oxygen interstitial (O_i) in amorphous InGaZnO₄, averaged over sites
functional: DD-PBE0
remark: a learned potential made the glass; not checked against measurements; it may sooner change its charge at most sites; a lower hop is often missed
lowest single-hop barrier (charge 0, the O-O bond passes to another pair of O): 1.38 eV